[B3LYP-D4/C-PCM with no outer waters] [Ti(C2H5NO2)(OH)(H2O)4]2+ (solvent: water), octahedral, doublet, ligand bound by 1 carboxyl O, protonated at amine N; ligand, in any protonation state: glycinate: d(Ti–O_carboxyl) = 2.068 Å, bond length R(Ti–OH) = 1.827 Å, shortest Ti–OH2 bond length = 2.103 Å, longest Ti–O(H2O) bond = 2.210 Å